r2SCAN+rVV10//rev-vdW-DF2 predicts that CF2C(O)O(a) → CFC(O)O(a) + F(a) on the Ir(100) facet (remark: the same calculation in rev-vdW-DF2 missed its lab check) has an activation energy from the adsorbed reactant of 0.79 eV.
binary-encounter-Bethe (BEB) theory on G0W0 levels//ωB97X-D3(BJ) predicts that gaseous C2H3F (name: fluoroethylene) (remark: this method missed its lab check) has a maximum total electron ionization cross section σ_max of 5.89 Å².
ωB97M-V//r2SCAN+rVV10 predicts that the ligand transfer F* + SOCl2 → Cl* + SOFCl, which hands Cl to a top Zn atom (originally bonded to 5 F) on (110) surface of ZnF2 (1.65 nm² cell) (remark: r2SCAN+rVV10 missed its lab check on barriers; a lower path may exist; a more strongly bound state lies off this path) has an overall energy barrier, desorption included (largest energy rise from any state to any later state) of 0.84 eV.
rev-vdW-DF2 gives an ordered monolayer of the phosphonic acid C8H19O3P (R-PO(OH)2 → RPO3H* + H*, R = octyl, H* on a surface anion) on bare β-Ga2O3(010) (4.37 molecules per nm², 3 per cell) (remark: protons moved, so the layer isn't quite the equation's product) a gauche defect count of the molecular tails of 0 per cell, a ⟨N_bonds⟩ (molecule–surface) of 1.67 per molecule and an average O–Ga bond length (molecule–surface) of 1.98 Å.